First-principles data

HSE06-D3(BJ)//r2SCAN+rVV10 with a CCSD(T) cluster correction predicts that the etch step (*O)SiF3 + NH3(g) → *OH + SiF3(NH2)(g) (NH3 breaking the last Si-O back bond; once the site has reacted with 2 HF) on α-cristobalite SiO2(101) with 4.9 single silanols per nm² (1.63 nm² cell) (remark: not checked against measurements) has an adsorption energy of the pre-reaction complex (negative if exothermic) of -0.78 eV, an energy of the separated products relative to the separated reactants of 0.73 eV, a ΔE (separated reactants → adsorbed products) of 0.04 eV and a desorption energy of the gas-phase product of 0.69 eV.
ωB97M-V//r2SCAN+rVV10 gives the reaction BH3(g) + H* → BH2* + H2(g) (exchange with a surface group; the two bonds swap partners) at a surface Si atom that is rebonded to a step on H-covered Si(001)-2×1 with rebonded SB steps (4.73 nm² cell) (remark: not checked against measurements) a precursor-state adsorption energy before reaction (negative = bound) of -0.65 eV.